DFT results

adsorbate-free Mo (110) facet, Cl atom (bonded to 3 Mo of the surface; one of 2 alike) of reacted TiCl4 (split into Cl2Ti (on Mo) and 2 × Cl (on Mo)), coverage 0.89 per nm²
functional: RPBE ΔSCF on r²SCAN+rVV10 geometries
remark: not checked against measurements; other products may be lower
chemical shift of the chlorine 2p3/2 binding energy relative to chlorine bonded to titanium in TiCl4 vapour, corrected by adding the work function of the adsorbate-free surface: -1.98 eV

the gas-phase reaction MoO2Br2 + SiH(OSiH3)3 → Mo(OSi(OSiH3)3)(OH)Br2, second reactant: a molecular model of a hydride; surface modeled: silica
functional: PBE0-D3(BJ) on a saddle from the learned potential OrbMol-v2
remark: not checked against measurements; DFT didn't confirm this saddle
transition-state electronic energy relative to the separated reactants (triplet path): 194.1 kJ/mol

aqueous complexation reaction [Cu(H2O)6]2+ + NH2OH = [Cu(NH2OH)(H2O)5]2+ + H2O, ligand, in any protonation state: hydroxylamine
functional: ωB97M-V/SMD//B3LYP-D4 with no outer waters
remark: this method missed its lab check; the method's mean absolute error on like measurements is 8.1 log units
log K for binding at 25 °C: 4.9
standard-state reaction Gibbs free energy (25 °C): -28.2 kJ/mol

reaction Co(cyclo[C(CHCH3)CHCHCHCH])(EtCp)* → Co(EtCp)* + cyclo[C(CHCH3)CHCHCHCH]* on Si-terminated CoSi2(111)
functional: r²SCAN+rVV10//rev-vdW-DF2
remark: the same calculation in rev-vdW-DF2 missed its lab check; the saddle is mainly another motion than the bond's breaking
forward activation barrier from the adsorbed reactant: 1.85 eV

unsupported ultrathin film of rutile-phase GeO2 (P42/mnm) consisting of 10 cation planes parallel to (100), bare
functional: LDA on r²SCAN+rVV10 geometries
remark: not checked against measurements
surface energy (mean of both faces): 1.37 J/m²
relative energy with respect to the bulk rutile phase (P42/mnm): 216.8 meV per cation
vacuum-level difference ΔE_vac between the two sides (absolute value): 0.00 eV

Lu-doped anatase TiO2 with 2 Lu substituting for Ti and 1 oxygen vacancy per 16 formula units, lowest arrangement found, stress-free, space group P1
functional: r²SCAN+rVV10
remark: not checked against measurements
smallest unit-cell parameter: 3.798 angstrom
middle lattice parameter: 3.799 angstrom
longest unit-cell edge: 9.832 angstrom
V/f.u.: 35.46 Å3
largest deviation of an atom from its ideal position: 0.49 angstrom

quartz (SiO2) [P3221], Zr_Si–Va_O, charge +1, spin 1/2, about C1 symmetry, nucleus: Si with 3 O at 1.58 to 1.59 Å, with the most spin
functional: DD-PBE0 on HSE06 geometries
remark: this charge is never the stable one; the isotropic part lacks core polarization
²⁹Si isotropic hyperfine coupling constant: -376 MHz
axial spin-dipolar term b of the ²⁹Si A-tensor (A∥ = a_iso + 2b): -33.1 MHz

amorphous HfO2 with 6.7 OH per nm², dichlorobis(cyclopentadienyl)hafnium adsorbed, 1.19 nm² cell
functional: rev-vdW-DF2//r²SCAN+rVV10
remark: not checked against measurements; one patch of a glass that a learned potential made
molecular ΔE_ads (negative for binding): -1.17 eV

pristine (010) facet of Pnma NiSi (smallest lattice constant b), F atom (in F3Si; bonded to Si; one of 3 alike) of reacted SiF4 (split into F3Si (on Si) and F (on Si)), coverage 0.89 per nm²
functional: RPBE ΔSCF on r²SCAN+rVV10 geometries
remark: its lab check passed, but had no case like this; the thin slab distorts; the surface is metastable, as it has a lower form; other products may be lower
F 1s BE (vs. EF, one-point calibration to experiment): 685.97 eV

amorphous In-Ga-Zn oxide (In:Ga:Zn = 5:1:6), In atom (bonded to 6 O at 2.10 to 2.30 Å), defect-free, quenched sample 3
functional: DFT-r2SCAN
remark: such values missed their lab check, which had only other elements; a learned potential made the glass
C_Q(¹¹⁵In): -86 MHz
electric-field-gradient (EFG) asymmetry η: 0.62

amorphous In2O3, In atom (bonded to 5 O; 3.65 Å from the defect) at an O vacancy holding two H (charge 0; as two H on metals; the missing O was bonded to 4 In; nearest metals In at 2.1 Å, In at 2.4 Å, In at 2.7 Å, In at 2.8 Å and In at 3.5 Å)
functional: DFT-r2SCAN
remark: such values missed their lab check, which had only other elements; a learned potential made the glass; includes a lasting rearrangement of the glass
C_Q(¹¹⁵In): 223 MHz
electric-field-gradient (EFG) asymmetry η: 0.11

tetragonal PbTiO3(001) thin film (space group P4mm) with platinum (001) top and bottom electrodes shorted together, 17 cation planes thick, ending in TiO2, fcc Pt strained to fit the film, abrupt single-domain model, at the interface that the polarization points away from
functional: r²SCAN+rVV10
remark: not checked against measurements
interface distance d from the film's terminal cations to the electrode's first atomic layer: 2.35 angstrom
out-of-plane buckling of the electrode's atomic layer adjacent to the film: 0.00 angstrom
σ_Bader (electrode half next to the interface): 1.54 e/nm²
⟨q_Bader⟩ of the film's outermost O atoms: -1.10 e
max. height of film O above the film's terminating cation layer: 0.27 angstrom